Ti2CoIr2CuAl2 (P-4m2) by r2SCAN meta-GGA → mean Bader charge (Ti) 1.50 e, mean Bader charge (Co) -0.57 e, mean Bader charge (Ir) -2.87 e, mean Bader charge (Cu) -0.54 e, mean Bader charge (Al) 1.92 e
C9H12OS5 (P-1) by r2SCAN+rVV10 → mean Bader charge (C) -0.03 e, mean Bader charge (H) 0.06 e, mean Bader charge (O) -1.13 e, mean Bader charge (S) 0.14 e
C16H13CuIN2P (P-1) by r2SCAN+rVV10 → mean Bader charge (N) -1.31 e, mean Bader charge (H) 0.08 e, mean Bader charge (Cu) 0.53 e, mean Bader charge (C) 0.00 e, mean Bader charge (P) 1.77 e, mean Bader charge (I) -0.60 e
KRhO2 (R-3m) by r2SCAN meta-GGA → mean Bader charge (K) 0.82 e, mean Bader charge (Rh) 1.27 e, mean Bader charge (O) -1.04 e
Cr5Os (P4/mmm) by r2SCAN meta-GGA → mean Bader charge (Cr) 0.22 e, mean Bader charge (Os) -1.08 e
Tl3AsBr6 (P21/c) by r2SCAN+rVV10 → mean Bader charge (Tl) 0.70 e, mean Bader charge (As) 1.06 e, mean Bader charge (Br) -0.52 e
Hf2TaNbC4 (P2/m) by r2SCAN meta-GGA → mean Bader charge (Hf) 2.03 e, mean Bader charge (Ta) 2.04 e, mean Bader charge (Nb) 1.88 e, mean Bader charge (C) -2.00 e
BaMgP2O7 (barium magnesium pyrophosphate) (P2_1/c) by r2SCAN meta-GGA → mean Bader charge (Ba) 1.70 e, mean Bader charge (Mg) 1.78 e, mean Bader charge (P) 3.88 e, mean Bader charge (O) -1.60 e
IrPdPt3 (P-1) by r2SCAN meta-GGA → mean Bader charge (Ir) 0.15 e, mean Bader charge (Pd) 0.12 e, mean Bader charge (Pt) -0.09 e
CeHgI6 (P-31m) by r2SCAN+rVV10 → mean Bader charge (Ce) 1.84 e, mean Bader charge (Hg) 0.46 e, mean Bader charge (I) -0.38 e
ScCoCuGa (F-43m) by r2SCAN meta-GGA → mean Bader charge (Sc) 1.47 e, mean Bader charge (Co) -0.56 e, mean Bader charge (Cu) -0.64 e, mean Bader charge (Ga) -0.27 e
Sc6In5Ga (Cmmm) by r2SCAN meta-GGA → mean Bader charge (Sc) 1.27 e, mean Bader charge (In) -1.26 e, mean Bader charge (Ga) -1.33 e
Cs2RbTlF6 (Fm-3m) by r2SCAN meta-GGA → mean Bader charge (Cs) 0.93 e, mean Bader charge (Rb) 0.90 e, mean Bader charge (Tl) 1.90 e, mean Bader charge (F) -0.78 e
Y2Pt (Pnma) by r2SCAN meta-GGA → mean Bader charge (Y) 1.50 e, mean Bader charge (Pt) -2.99 e
CsCr(PO4)2 (C2/m) by r2SCAN+U → mean Bader charge (Cs) 0.93 e, mean Bader charge (Cr) 2.24 e, mean Bader charge (P) 3.87 e, mean Bader charge (O) -1.36 e
WNi2Si3 (Pmc2_1) by r2SCAN meta-GGA → mean Bader charge (W) 0.26 e, mean Bader charge (Ni) -0.54 e, mean Bader charge (Si) 0.27 e